Computed values

| compound | symmetry | case | functional | remark | energy of formation [eV] |
|---|---|---|---|---|---|
| Hf2Mo3Cr | R-3m | neutral Mo-on-Cr antisite, 24-atom cell, from the pure elements | MACE-MPA-0 (machine-learned potential) | - | -0.27 |
| AgCu2 | #139 | neutral Ag on the Cu site (Ag(Cu)), 27-atom cell, Cu-rich | r2SCAN | - | -0.13 |
| TaPt3S4Se4 | #156 | neutral Pt-site vacancy (V(Pt)) (site 1 of 3), 36-atom cell, from the pure elements | r2SCAN+SOC | doubtful: it includes the strain energy of another functional's geometry | 3.98 |
| Pt3In | #194 | neutral In-site vacancy (V(In)), 24-atom cell, In-rich | PET-OMat-S (machine-learned potential) | - | 2.77 |
| In3Al3P5Sb | Cm | neutral Al vacancy (next to 4 P), 36-atom cell, from the pure elements | MACE-MPA-0 (machine-learned potential) | - | 3.27 |
| SrCa2YSe4 | #10 | neutral Sr interstitial (Sr(i)), 32-atom cell, from the pure elements | r2SCAN+rVV10 | - | 4.38 |
| Ag2HgSnS3Te | #8 | neutral Te-site vacancy (V(Te)), 32-atom cell, from the pure elements | OFR2 | doubtful: it includes the strain energy of another functional's geometry | 1.01 |
| Ca2Ir2GeSi | #99 | neutral interstitial H (H(i)), 24-atom cell, from the pure elements | vdW-DF2 | doubtful: it includes the strain energy of another functional's geometry | -0.63 |
| In2GaAl3Sb6 | P-4m2 | neutral In vacancy, 24-atom cell, from the pure elements | HSE06 | doubtful: it includes the strain energy of another functional's geometry | 3.28 |
| NiAuIn4 | #123 | neutral Au-site vacancy (V(Au)), 24-atom cell, from the pure elements | PBEsol | - | 1.25 |
| Nb2IrRh | #123 | neutral interstitial H (H(i)), 32-atom cell, from the pure elements | vdW-DF-C09 | doubtful: it includes the strain energy of another functional's geometry | -0.18 |
| HfWTi2O8 | Cmmm | neutral Hf-on-Ti antisite, 24-atom cell, from the pure elements | LAK | doubtful: it includes the strain energy of another functional's geometry | -0.89 |
| Ca2Pt3PdGe4 | #115 | neutral Ge-site vacancy (V(Ge)) (site 1 of 3), 30-atom cell, from the pure elements | HSE06 | doubtful: it includes the strain energy of another functional's geometry | 1.31 |
| ScPd9Ag2 | #123 | neutral Ag-site vacancy (V(Ag)), 24-atom cell, from the pure elements | OFR2 | doubtful: it includes the strain energy of another functional's geometry | 1.61 |
| CaRuGa2 | #166 | neutral Ca-site vacancy (V(Ca)), 32-atom cell, from the pure elements | HSE06 | doubtful: it includes the strain energy of another functional's geometry | 3.07 |
| PdPtGe | P31m | neutral Pd vacancy, 27-atom cell, from the pure elements | LDA | doubtful: it includes the strain energy of another functional's geometry | 1.07 |